With B3LYP-D4/C-PCM, we obtain for the InCl2(H2O)-OIn(OH)2(H2O) cluster model of In2O3 at the second transition state of In–O cleavage by F⁻(aq) (3 further explicit waters, etchant at 1 mol/L, a path on which the metal first binds the new group; at this point: In-O breaks) a distance between the central In and the leaving O of 3.214 Å and an imaginary frequency magnitude of 87 cm⁻¹.
Calculations on the second transition state in the aqueous cleavage of the In-O bond of In(OH)2(H2O)-OGa(OH)2(H2O) (a cluster model of an oxide of In, Ga, Zn or Sn, such as IGZO or ITO) by H3PO4 (3 further explicit waters, etchant at 1 mol/L, a path on which the metal first binds the new group; at this point: In-O breaks) with B3LYP-D4/C-PCM yield a distance between the central In and the leaving O of 2.762 Å and an imaginary frequency magnitude of 83 cm⁻¹.
Calculations on the reactant complex of the gas-phase ligand exchange Al(CH3CH(CH3)O)(CH3)2 + In(CH3)3 → Al(CH3)3 + In(CH3CH(CH3)O)(CH3)2 (singlet) with ωB97X-D3(BJ) yield an In-O internuclear distance for the bond formed in going from reactants to products of 3.54 Å and an In-O Mayer bond order (bond formed by the reaction) of 0.00.
With B3LYP-D4/C-PCM, we obtain for the first intermediate in the aqueous cleavage of the In-O bond of In(OH)2(H2O)-OIn(OH)2(H2O) (a cluster model of In2O3) by two HF (3 further explicit waters, etchant at 1 mol/L, its parts already together, a path on which the metal first binds the new group; at this point: with the bond whole and a new group other than water on the metal) a distance between the central In and the leaving O of 2.171 Å, an In–F distance to the incoming group of 2.078 Å and an angle between the newly formed bond and the leaving-group bond of 162 deg.